First-principles data

crystal	symmetry	system	functional	remark	E_f [eV]
Ga8Mg3Sr3	C2/m, No. 12	neutral Mg on the Sr site (Mg_Sr) (site 1 of 2), 28-atom simulation cell, with respect to the elemental phases	LDA	doubtful: it includes the strain energy of another functional's geometry	2.2
Ge2Si5	Cm, No. 8	neutral vacant Ge site (Va_Ge) (site 2 of 4), supercell of 42 atoms, under silicon-rich conditions	vdW-DF-cx	doubtful: it includes the strain energy of another functional's geometry	2.6
BaPbOsO6	P312	neutral O interstitial, 27-atom cell, from the pure elements	HSE06	doubtful: it includes the strain energy of another functional's geometry	0.6
Hf2Pd4Si4Zr	C2/m, No. 12	neutral interstitial Si (Si_i), 33-atom simulation cell, with respect to the elemental phases	r2SCAN	-	3.2
GaPRb	C2/m, No. 12	neutral vacant Ga site (Va_Ga), 36-atom simulation cell, with respect to the elemental phases	r²SCAN+D4	-	2.6
I6KMnSb	P312, No. 149	neutral interstitial K (K_i), 27-atom simulation cell, with respect to the elemental phases	PBEsol	-	-1.1
SSe2	P21, No. 4	neutral vacant S site (Va_S), supercell of 48 atoms, under sulfur-rich conditions	r²SCAN+D3(BJ)	-	1.2
CsKO	C2/m, No. 12	neutral K on the Cs site (K_Cs), 36-atom simulation cell, with respect to the elemental phases	PBEsol	-	0.1